Task: estimate the r²SCAN result for NaLiNb2O4 [P-6m2] (2 + 2 superlattice).
Answer: me* 1.70 m₀